Computed values

r²SCAN run on gallium(III) antimonide in #216, S_Sb at the Sb core of the 30° Shockley partial dislocation, Burgers vector 1/6⟨112⟩, line along ⟨110⟩, glide plane (111), core structure: glide set, with its core atoms paired along the line, one defect per 17.3 Å of line finished: S nearest-neighbour distance at the dislocation core (q = -1) = 2.37 Å, Loewdin partial charge of the sulfur atom at the dislocation core, for overall defect charge -1 = -0.20 e, core-centre distance of the minimum-energy site, charge -1 = 1.2 Å, percentage excess in Voronoi volume, in the pristine core, at its preferred site in charge state -1 = 8.0 %